Simulation summary

Calculations on HfO$_2$ (polar orthorhombic Pca2₁) doped with Sr on 3.12% of the cation sublattice and charge-balanced by vacancies on 1.56% of O sites (stress-free, one quasi-random Hf31SrO63 cell, lowest unconstrained path found for polarization reversal in 32 formula units) with DFT (r2SCAN) (remark: not checked against measurements) yield a switching barrier of 60.5 meV per formula unit.